According to TASK on r²SCAN geometries, GaAs (space group F-43m) doped with Te to 1.4×10²¹ cm⁻³ (6.25% substitution of As) (periodically doped with neutral impurities, r2SCAN cell parameters from before doping, excluding SOC) (remark: the same calculation in HSE06 missed its lab check; the sampled k-points may miss some valleys) has an EF − E_VBM of 2.344 eV, an absorption-edge blueshift of 0.900 eV, an electron effective mass from the plasma frequency of 0.239 m_0 and an unscreened plasma energy ħω_p of 2.81 eV.